Relaxed structures from a DFT study of Al(CH3)2Cl adsorbed on Al/Sc-terminated Al3Sc(111) precovered with 5.2 I per nm²

They can include metastable forms and reference structures, such as a clean host or a free molecule. Learned potentials proposed many of the starting structures, and made any amorphous part.

A slab (Al49C2ClH6I6Sc16), relaxed in rev-vdW-DF2 with the first 32 atoms held:
80
Lattice="11.5808 0 0 -5.7904 10.0292 0 0 0 27.5" pbc="T T F"
Sc 0 0 6
Al 2.895 0 6
Sc 5.79 0 6
Al 8.686 0 6
Al -1.448 2.507 6
Al 1.448 2.507 6
Al 4.343 2.507 6
Al 7.238 2.507 6
Sc -2.895 5.015 6
Al 0 5.015 6
Sc 2.895 5.015 6
Al 5.79 5.015 6
Al -4.343 7.522 6
Al -1.448 7.522 6
Al 1.448 7.522 6
Al 4.343 7.522 6
Al 1.448 0.836 8.364
Al 4.343 0.836 8.364
Al 7.238 0.836 8.364
Al 10.133 0.836 8.364
Sc 0 3.343 8.364
Al 2.895 3.343 8.364
Sc 5.79 3.343 8.364
Al 8.686 3.343 8.364
Al -1.448 5.85 8.364
Al 1.448 5.85 8.364
Al 4.343 5.85 8.364
Al 7.238 5.85 8.364
Sc -2.895 8.358 8.364
Al 0 8.358 8.364
Sc 2.895 8.358 8.364
Al 5.79 8.358 8.364
Sc 8.679 1.632 10.741
Al -0.012 1.692 10.749
Al 4.325 4.148 10.695
Al 1.448 4.159 10.678
Sc -0.009 6.65 10.742
Al -4.36 9.178 10.713
Al 1.4 9.196 10.742
Al 4.352 9.184 10.672
Sc 2.866 1.657 10.845
Al 5.776 1.677 10.755
Al -1.464 4.146 10.785
Al 7.246 4.174 10.762
Al -2.903 6.672 10.761
Al 2.882 6.726 10.777
Sc 5.772 6.66 10.796
Al -1.458 9.197 10.794
Sc 2.879 4.993 13.036
Al 7.248 2.541 13.086
Al 10.146 2.482 13.132
Al 4.392 2.599 13.094
Al 0.044 4.875 13.06
Al 5.741 4.911 13.134
Al -4.316 7.598 13.095
Al -1.462 7.563 13.095
Al 1.385 7.579 13.08
Al 4.338 7.585 13.126
Al 2.919 9.92 13.091
Sc 5.761 10.011 13.074
Al -2.997 9.971 13.238
Sc 5.774 0.034 13.262
Sc 8.682 5.017 13.259
Al 1.359 2.483 13.429
I 7.619 0.898 15.501
I -1.069 5.879 15.459
I 2.908 6.585 15.451
I 6.818 5.45 15.586
I -1.77 9.977 15.659
Cl 1.785 2.946 15.815
I 5.707 9.617 16.017
H 9.853 2.965 16.736
Al 0.511 1.825 17.395
C -1.175 2.781 17.67
H -1.005 3.756 18.156
H 9.747 2.195 18.333
H 2.597 0.748 18.492
C 1.741 1.344 18.839
H 2.141 2.249 19.324
H 1.218 0.76 19.614

A slab (Al49C2ClH6I6Sc16), relaxed in rev-vdW-DF2 with the first 32 atoms held:
80
Lattice="11.5808 0 0 -5.7904 10.0292 0 0 0 27.5" pbc="T T F"
Sc 0 0 6
Al 2.895 0 6
Sc 5.79 0 6
Al 8.686 0 6
Al -1.448 2.507 6
Al 1.448 2.507 6
Al 4.343 2.507 6
Al 7.238 2.507 6
Sc -2.895 5.015 6
Al 0 5.015 6
Sc 2.895 5.015 6
Al 5.79 5.015 6
Al -4.343 7.522 6
Al -1.448 7.522 6
Al 1.448 7.522 6
Al 4.343 7.522 6
Al 1.448 0.836 8.364
Al 4.343 0.836 8.364
Al 7.238 0.836 8.364
Al 10.133 0.836 8.364
Sc 0 3.343 8.364
Al 2.895 3.343 8.364
Sc 5.79 3.343 8.364
Al 8.686 3.343 8.364
Al -1.448 5.85 8.364
Al 1.448 5.85 8.364
Al 4.343 5.85 8.364
Al 7.238 5.85 8.364
Sc -2.895 8.358 8.364
Al 0 8.358 8.364
Sc 2.895 8.358 8.364
Al 5.79 8.358 8.364
Al -0.013 1.668 10.674
Sc 2.867 1.694 10.734
Al 1.469 4.218 10.738
Al 7.216 4.204 10.71
Al -2.911 6.687 10.69
Sc -0.024 6.717 10.742
Al -4.333 9.206 10.737
Al 4.338 9.219 10.714
Al 5.781 1.67 10.76
Sc 8.669 1.699 10.8
Al -1.422 4.181 10.789
Al 4.35 4.189 10.753
Al 2.903 6.704 10.804
Sc 5.79 6.712 10.839
Al -1.47 9.225 10.787
Al 1.44 9.214 10.751
Sc 0 0.033 13.105
Al 2.864 0.009 13.112
Al -1.392 2.491 13.126
Al 1.342 2.542 13.07
Al 4.359 2.487 13.091
Al 7.163 2.599 13.141
Al 5.809 4.917 13.088
Al 0.063 5.035 13.075
Sc 8.663 5.044 13.101
Al 1.483 7.537 13.09
Al -1.583 7.555 13.056
Al 2.938 9.966 13.1
Sc 2.921 5.025 13.247
Al 4.343 7.631 13.219
Sc 5.79 0.001 13.255
Al -4.322 7.621 13.298
I 2.743 3.019 15.494
I -1.458 4.092 15.479
I -0.336 8.057 15.479
I 7.165 1.345 15.583
I 3.459 6.717 15.64
Cl 11.408 0.201 15.706
I 7.319 6.715 16.015
H 3.29 0.066 16.741
Al -4.825 9.088 17.312
C -3.084 9.909 17.655
H 2.583 0.845 18.175
H 4.556 8.157 18.313
H -2.479 9.258 18.308
C 5.474 8.612 18.712
H 5.18 9.518 19.269
H 5.913 7.908 19.436

A slab (Al49C2ClH6I6Sc16), relaxed in rev-vdW-DF2 with the first 32 atoms held:
80
Lattice="11.5808 0 0 -5.7904 10.0292 0 0 0 27.5" pbc="T T F"
Sc 0 0 6
Al 2.895 0 6
Sc 5.79 0 6
Al 8.686 0 6
Al -1.448 2.507 6
Al 1.448 2.507 6
Al 4.343 2.507 6
Al 7.238 2.507 6
Sc -2.895 5.015 6
Al 0 5.015 6
Sc 2.895 5.015 6
Al 5.79 5.015 6
Al -4.343 7.522 6
Al -1.448 7.522 6
Al 1.448 7.522 6
Al 4.343 7.522 6
Al 1.448 0.836 8.364
Al 4.343 0.836 8.364
Al 7.238 0.836 8.364
Al 10.133 0.836 8.364
Sc 0 3.343 8.364
Al 2.895 3.343 8.364
Sc 5.79 3.343 8.364
Al 8.686 3.343 8.364
Al -1.448 5.85 8.364
Al 1.448 5.85 8.364
Al 4.343 5.85 8.364
Al 7.238 5.85 8.364
Sc -2.895 8.358 8.364
Al 0 8.358 8.364
Sc 2.895 8.358 8.364
Al 5.79 8.358 8.364
Al 5.762 1.64 10.681
Sc 8.672 1.659 10.749
Al -1.45 4.195 10.747
Al 1.439 4.187 10.676
Al 4.334 4.163 10.682
Al -2.892 6.675 10.717
Al 2.891 6.68 10.694
Al 1.434 9.181 10.727
Al -0.02 1.627 10.763
Sc 2.868 1.677 10.754
Al 7.225 4.167 10.796
Sc 5.784 6.682 10.783
Al -4.365 9.187 10.794
Al -1.471 9.16 10.757
Al 4.335 9.181 10.81
Sc 0.009 6.696 10.852
Al -1.414 2.526 13.034
Al 4.394 2.526 13.015
Al 7.164 2.488 13.035
Sc 2.887 4.989 13.035
Sc 5.748 0.021 13.115
Al 1.374 2.565 13.069
Al 5.729 4.989 13.075
Al -4.246 7.523 13.109
Al 4.206 7.483 13.124
Al -2.878 10.021 13.131
Al 2.776 9.951 13.122
Sc -2.859 5.02 13.186
Al 0.065 4.952 13.16
Al -1.495 7.628 13.205
Sc 5.752 10.004 13.329
Al 1.487 7.553 13.522
H 6.387 1.094 15.061
I 7.002 4.141 15.427
I 1.788 1 15.493
I 9.609 1.043 15.496
I 5.68 7.825 15.499
I -1.04 5.021 15.61
Al -0.672 8.661 15.648
C 5.71 0.538 15.742
I 3.198 4.495 15.732
H 4.878 1.216 15.987
Cl 1.396 7.66 15.953
H 6.341 0.428 16.646
H -2.822 7.659 16.74
C -1.925 8.189 17.093
H -2.252 9.105 17.61
H -1.422 7.542 17.829

A slab (Al49C2ClH6I6Sc16), relaxed in rev-vdW-DF2 with the first 32 atoms held:
80
Lattice="11.5808 0 0 -5.7904 10.0292 0 0 0 27.5" pbc="T T F"
Sc 0 0 6
Al 2.895 0 6
Sc 5.79 0 6
Al 8.686 0 6
Al -1.448 2.507 6
Al 1.448 2.507 6
Al 4.343 2.507 6
Al 7.238 2.507 6
Sc -2.895 5.015 6
Al 0 5.015 6
Sc 2.895 5.015 6
Al 5.79 5.015 6
Al -4.343 7.522 6
Al -1.448 7.522 6
Al 1.448 7.522 6
Al 4.343 7.522 6
Al 1.448 0.836 8.364
Al 4.343 0.836 8.364
Al 7.238 0.836 8.364
Al 10.133 0.836 8.364
Sc 0 3.343 8.364
Al 2.895 3.343 8.364
Sc 5.79 3.343 8.364
Al 8.686 3.343 8.364
Al -1.448 5.85 8.364
Al 1.448 5.85 8.364
Al 4.343 5.85 8.364
Al 7.238 5.85 8.364
Sc -2.895 8.358 8.364
Al 0 8.358 8.364
Sc 2.895 8.358 8.364
Al 5.79 8.358 8.364
Sc 2.882 1.645 10.727
Al -1.463 4.182 10.686
Al 4.306 4.191 10.744
Al 7.245 4.179 10.665
Al -2.915 6.69 10.709
Al 2.889 6.7 10.73
Sc 5.78 6.662 10.745
Al -1.438 9.17 10.725
Al 1.43 9.191 10.708
Al -0.012 1.644 10.759
Al 5.774 1.679 10.8
Sc 8.677 1.687 10.787
Al 1.445 4.18 10.801
Sc -0.007 6.676 10.832
Al -4.372 9.171 10.772
Al 4.322 9.188 10.792
Al -2.897 9.921 13.026
Al 4.298 2.548 13.059
Al -1.38 2.59 13.095
Al 1.45 2.556 13.098
Al 7.199 2.573 13.093
Al 5.825 4.944 13.086
Sc 8.666 4.999 13.061
Al -4.327 7.507 13.108
Al 1.556 7.591 13.079
Al 4.333 7.623 13.1
Al 2.825 9.992 13.101
Al -0.061 4.973 13.21
Sc 2.918 5.06 13.237
Al -1.561 7.485 13.173
Sc -0.026 9.986 13.17
Sc 11.57 0.009 13.261
Cl 4.781 5.298 15.267
I 1.92 0.807 15.457
I 9.781 0.957 15.508
I 5.836 1.854 15.463
I 1.217 4.811 15.63
I -0.619 8.24 15.588
I 8.651 4.789 15.805
Al 4.884 7.701 15.827
H 2.308 8.105 16.306
H -4.087 7.732 16.366
C 3.214 7.848 16.871
C 6.535 7.773 16.898
H 3.031 6.884 17.374
H 6.522 8.682 17.521
H 6.496 6.903 17.578
H 3.353 8.61 17.655

A slab (Al49C2ClH6I6Sc16), relaxed in rev-vdW-DF2 with the first 32 atoms held:
80
Lattice="11.5808 0 0 -5.7904 10.0292 0 0 0 27.5" pbc="T T F"
Sc 0 0 6
Al 2.895 0 6
Sc 5.79 0 6
Al 8.686 0 6
Al -1.448 2.507 6
Al 1.448 2.507 6
Al 4.343 2.507 6
Al 7.238 2.507 6
Sc -2.895 5.015 6
Al 0 5.015 6
Sc 2.895 5.015 6
Al 5.79 5.015 6
Al -4.343 7.522 6
Al -1.448 7.522 6
Al 1.448 7.522 6
Al 4.343 7.522 6
Al 1.448 0.836 8.364
Al 4.343 0.836 8.364
Al 7.238 0.836 8.364
Al 10.133 0.836 8.364
Sc 0 3.343 8.364
Al 2.895 3.343 8.364
Sc 5.79 3.343 8.364
Al 8.686 3.343 8.364
Al -1.448 5.85 8.364
Al 1.448 5.85 8.364
Al 4.343 5.85 8.364
Al 7.238 5.85 8.364
Sc -2.895 8.358 8.364
Al 0 8.358 8.364
Sc 2.895 8.358 8.364
Al 5.79 8.358 8.364
Al -1.474 4.188 10.677
Al 1.453 4.173 10.709
Al 4.343 4.174 10.738
Al 7.226 4.177 10.735
Al -2.883 6.703 10.736
Sc 0.018 6.667 10.73
Al 2.903 6.696 10.72
Al -4.359 9.183 10.713
Al 4.365 9.189 10.719
Sc 2.896 1.65 10.754
Al 0.002 1.7 10.81
Al 5.783 1.69 10.777
Sc 8.681 1.673 10.789
Sc 5.8 6.673 10.83
Al -1.443 9.177 10.799
Al 1.419 9.219 10.756
Al -1.464 2.589 13.12
Al 1.506 2.574 13.121
Al 4.341 2.635 13.126
Al 7.193 2.64 13.145
Al -0.038 4.934 13.05
Sc -2.887 5.036 13.123
Sc 2.875 5.053 13.066
Al -1.435 7.526 13.13
Al 4.262 7.525 13.143
Al 1.438 7.598 13.116
Al -2.936 9.932 13.088
Al 2.906 9.935 13.083
Sc 5.786 10.028 13.149
Al -4.246 7.525 13.178
Sc 5.771 0.043 13.255
Al 5.781 4.988 13.487
I 7.638 0.748 15.515
I 0.028 1.928 15.477
I 1.444 5.884 15.493
I 5.616 8.236 15.52
I 3.891 0.483 15.561
Cl -2.463 4.996 15.674
I 5.393 4.447 16.353
Al 7.77 5.02 17.532
H -3.559 7.602 17.469
H 8.216 2.514 18.04
C -3.767 6.847 18.243
C 8.253 3.455 18.607
H 6.876 7.13 18.746
H 9.279 3.571 18.995
H -2.961 6.915 18.992
H 7.584 3.347 19.476

A slab (Al49C2ClH6I6Sc16), relaxed in rev-vdW-DF2 with the first 32 atoms held:
80
Lattice="11.5808 0 0 -5.7904 10.0292 0 0 0 27.5" pbc="T T F"
Sc 0 0 6
Al 2.895 0 6
Sc 5.79 0 6
Al 8.686 0 6
Al -1.448 2.507 6
Al 1.448 2.507 6
Al 4.343 2.507 6
Al 7.238 2.507 6
Sc -2.895 5.015 6
Al 0 5.015 6
Sc 2.895 5.015 6
Al 5.79 5.015 6
Al -4.343 7.522 6
Al -1.448 7.522 6
Al 1.448 7.522 6
Al 4.343 7.522 6
Al 1.448 0.836 8.364
Al 4.343 0.836 8.364
Al 7.238 0.836 8.364
Al 10.133 0.836 8.364
Sc 0 3.343 8.364
Al 2.895 3.343 8.364
Sc 5.79 3.343 8.364
Al 8.686 3.343 8.364
Al -1.448 5.85 8.364
Al 1.448 5.85 8.364
Al 4.343 5.85 8.364
Al 7.238 5.85 8.364
Sc -2.895 8.358 8.364
Al 0 8.358 8.364
Sc 2.895 8.358 8.364
Al 5.79 8.358 8.364
Sc 8.694 1.647 10.747
Al -0.002 1.694 10.73
Al 5.806 1.696 10.726
Al 1.478 4.188 10.706
Al 4.332 4.187 10.712
Al -4.322 9.194 10.744
Al -1.468 9.188 10.746
Al 1.42 9.194 10.686
Al 4.364 9.186 10.694
Sc 2.908 1.683 10.78
Al -1.474 4.201 10.765
Al 7.257 4.18 10.783
Al -2.896 6.714 10.782
Sc -0.004 6.676 10.794
Al 2.898 6.723 10.824
Sc 5.798 6.673 10.775
Al 2.877 9.896 12.995
Sc 5.799 0.036 13.106
Sc 11.559 0.029 13.064
Al 1.397 2.514 13.108
Al 4.416 2.53 13.125
Al 7.251 2.564 13.12
Al 0.015 4.891 13.09
Al 5.756 4.918 13.1
Al 10.096 2.566 13.166
Sc 2.892 5.003 13.162
Al 1.397 7.589 13.156
Al 4.392 7.581 13.154
Al -4.336 7.653 13.198
Al -1.476 7.653 13.188
Al -2.919 10.021 13.219
Sc -2.906 5.063 13.254
I 2.855 3.072 15.53
I -1.029 5.685 15.515
I 2.861 6.897 15.489
I 10.485 1.042 15.552
I 6.81 5.683 15.551
I 6.36 0.635 15.841
H -2.624 8.467 16.115
H -3.318 10.019 16.653
C -2.799 9.107 16.994
H -3.494 8.562 17.656
Al -1.135 9.521 17.956
Cl 0.093 7.792 18.392
H 4.411 1.921 18.781
C 4.847 0.997 19.192
H 5.9 1.199 19.442
H 4.324 0.778 20.137

A slab (Al48I6Sc16), relaxed in rev-vdW-DF2 with the first 32 atoms held:
70
Lattice="11.5808 0 0 -5.7904 10.0292 0 0 0 27.5" pbc="T T F"
Sc 0 0 6
Al 2.895 0 6
Sc 5.79 0 6
Al 8.686 0 6
Al -1.448 2.507 6
Al 1.448 2.507 6
Al 4.343 2.507 6
Al 7.238 2.507 6
Sc -2.895 5.015 6
Al 0 5.015 6
Sc 2.895 5.015 6
Al 5.79 5.015 6
Al -4.343 7.522 6
Al -1.448 7.522 6
Al 1.448 7.522 6
Al 4.343 7.522 6
Al 1.448 0.836 8.364
Al 4.343 0.836 8.364
Al 7.238 0.836 8.364
Al 10.133 0.836 8.364
Sc 0 3.343 8.364
Al 2.895 3.343 8.364
Sc 5.79 3.343 8.364
Al 8.686 3.343 8.364
Al -1.448 5.85 8.364
Al 1.448 5.85 8.364
Al 4.343 5.85 8.364
Al 7.238 5.85 8.364
Sc -2.895 8.358 8.364
Al 0 8.358 8.364
Sc 2.895 8.358 8.364
Al 5.79 8.358 8.364
Sc 8.676 1.649 10.749
Al -0.011 1.692 10.697
Al 5.788 1.662 10.725
Al 1.462 4.171 10.716
Al 4.324 4.178 10.727
Al -2.908 6.665 10.722
Al -4.341 9.184 10.684
Al 1.423 9.198 10.714
Al 4.334 9.178 10.669
Sc 2.889 1.672 10.802
Al -1.451 4.162 10.806
Al 7.25 4.183 10.75
Sc -0.006 6.674 10.806
Al 2.893 6.705 10.815
Sc 5.786 6.677 10.784
Al -1.474 9.187 10.817
Sc 5.771 10.025 12.947
Al 10.155 2.449 13.13
Al 4.427 2.538 13.107
Al 7.223 2.565 13.11
Al 0.027 4.905 13.114
Al 5.758 4.943 13.112
Al -1.54 7.555 13.095
Al 1.455 7.594 13.109
Al 2.955 9.959 13.13
Sc 5.798 0.024 13.181
Al 1.331 2.465 13.19
Sc -2.899 5.028 13.242
Sc 2.888 4.999 13.176
Al -4.335 7.621 13.157
Al 4.369 7.607 13.169
Al -3.012 10.027 13.193
I 7.509 1.043 15.537
I 2.919 3.065 15.539
I 2.694 6.845 15.543
I -1.052 4.988 15.617
I 6.842 5.816 15.56
I -1.595 9.173 15.556
